DFT results

Task: estimate the DFT (r2SCAN) result for Zn4Ga (R-3m, no. 166).
Answer: electrons per atom (filled shells, Zn 3d) 10, band centre from the Fermi level (filled shells, Zn 3d) -7.86 eV, electrons per atom (filled shells, Ga 4s) 1.4, band centre from the Fermi level (filled shells, Ga 4s) -6.07 eV, electrons per atom (filled shells, Ga 4p) 2.6 and band centre from the Fermi level (filled shells, Ga 4p) -4.50 eV

Q: What does DFT (r2SCAN) give for Y2Pd3Ag2 (C2/m)?
A: The formation energy is -0.63 eV/atom.

Task: estimate the r2SCAN + SOC result for HfSi2O6 (C2/c, no. 15).
Answer: valence spin splitting 0.00 meV, valence spin splitting coefficient α 0.00 eV Å, conduction spin splitting 0.00 meV and conduction spin splitting coefficient α 0.00 eV Å

Q: What does DFT (r2SCAN) give for Hf4GaC2Se (P-6m2, no. 187)?
A: The elastic constant (C11) is 318 GPa, the elastic constant (C12) is 75.0 GPa, the elastic constant (C13) is 84.1 GPa, the elastic constant (C33) is 295 GPa and the elastic constant (C44) is 119 GPa.

Q: What does DFT (r2SCAN) give for Ni14CuAl (Amm2, no. 38)?
A: The nearest neighbours (Ni–Al) is 2.46 Å, the nearest neighbours (Ni–Cu) is 2.46 Å and the nearest neighbours (Ni–Ni) is 2.46 Å.

Q: What does r2SCAN+rVV10 give for Ag5In2Cl12 (C2/m, no. 12)?
A: The band centre from the Fermi level (filled shells, Cl 3p) is -3.27 eV.

Task: estimate the DFT (r2SCAN) result for MgZrAl2 (P4/mmm, no. 123).
Answer: interband ε2 (3 eV) 15 and interband ε2 (5 eV) 11

Q: What does r2SCAN shifted to the HSE06 gap + SOC give for KTl2PaS4 (P2/m, no. 10)?
A: The calculated onset above band gap is 0.81 eV, the onset of direct absorption at 10 per μm is 2.95 eV, the direct absorption at 589 nm is 0.58 per μm and the efficiency of an ideal solar cell 0.5 μm thick by direct absorption is 11.8 %.

Q: What does DFT (r2SCAN) give for Ti2FeIr2AgAl2 (P-4m2, no. 115)?
A: The states at the Fermi level per eV per atom of its element (Ti 3d) is 0.54, the states at the Fermi level per eV per atom of its element (Fe 3d) is 0.69, the states at the Fermi level per eV per atom of its element (Ir 5d) is 0.35, the states at the Fermi level per eV per atom of its element (Ag 4d) is 0.12 and the states at the Fermi level per eV per atom of its element (Al 3p) is 0.29.

Task: estimate the r2SCAN+U+rVV10 result for KCo2PdCl8 (P-1).
Answer: hole mass (at 21° from [1−1−1]) 1.5 m_e, hole mass (at 22° from [110]) 4.2 m_e and hole mass (at 8° from [1−11]) 4.9 m_e

Task: estimate the DFT (r2SCAN) result for Ti4C3P (R-3m).
Answer: elastic constant (C11) 419 GPa, elastic constant (C12) 123 GPa, elastic constant (C13) 126 GPa, elastic constant (C33) 404 GPa, elastic constant (C44) 175 GPa and elastic constant (C14) -8.8 GPa

Q: What does DFT (r2SCAN) give for MnPa2Se6 (P21/c)?
A: The band centre from the valence band top (filled shells, Se 4p) is -3.21 eV.

Task: estimate the DFT (r2SCAN) result for SmCoAsO (P4/nmm, no. 129).
Answer: absorption of a small sphere in water (400 to 700 nm) 20 μm²/μm³ and absorption of a small sphere in water (700 to 1350 nm) 6.8 μm²/μm³

Task: estimate the DFT (r2SCAN) result for Sc2InAl2 (Cmmm, no. 65).
Answer: states at the Fermi level per eV per atom of its element (Sc 3d) 0.98, states at the Fermi level per eV per atom of its element (In 5s) 0.016, states at the Fermi level per eV per atom of its element (In 5p) 0.23 and states at the Fermi level per eV per atom of its element (Al 3p) 0.19

Task: estimate the r2SCAN+U result for Rb2UOCl5 (I4mm, no. 107).
Answer: other spins edge below the valence band top 1.06 eV and other spins edge above the conduction band bottom 0.53 eV

Q: What does DFT (r2SCAN) give for Mn2PdS4 (Fd-3m, no. 227)?
A: The colour CIELAB (L*) is 68, the colour CIELAB (a*) is 10, the colour CIELAB (b*) is -3 and the colour CIELAB (C*) is 10.